DFT results

With SCAN, we obtain for Nb substituting for Ta in HfTaSnSe₆ in P3m1 (1 in 4) a density of states within about 0.4 eV of the Fermi energy of 0.245 states/eV per atom.
Calculations on a neutral vacant W site (site 1 of 3) in TaW₃Mo₃N₇ in Cm (42-atom cell) with r2SCAN yield a mean radial shift ⟨Δr⟩ of the defect's first neighbours (negative if inward) of 0.069 angstrom and a largest host-atom relaxation distance of 0.119 angstrom.
With r2SCAN, we obtain for In₃Ga₃P₂Sb₃As in P1 a formation energy from the elements of -0.27 eV/atom.
Calculations on Zr substituting for Nb (site 3 of 3) in Ta₇Nb₅ in Cmmm (1 in 10) with HSEsol yield a density of states within about 0.4 eV of the Fermi energy of 1.151 states/eV per atom.
Calculations on a (010) slab of TiRh₂ in Cmmm (11.8 Å film) with r2SCAN+SOC (remark: doubtful: it includes the strain energy of another functional's geometry) yield a surface formation energy of 2.59 J m⁻².
With HSE06, we obtain for a (112̄0) slab of Hf₂TiSiC₄ in P3m1 (5.1 Å film) a ⟨dNN⟩ of 1.942 angstrom, a slab thickness between the outermost nuclei of 3.585 angstrom and a smallest interatomic separation of 1.679 angstrom.
With HSE06, we obtain for a (110) slab of Sc₄Ru₃Si in P4/mmm (6.9 Å film) a computed bandgap energy of 0.00 eV.
With r2SCAN, we obtain for a (001) slab of Au₂Cu₃ (about 15 Å thick, with Li for the outermost Au) (remark: doubtful) a density of states within about 0.2 eV of the Fermi energy of 0.354 states/eV per atom.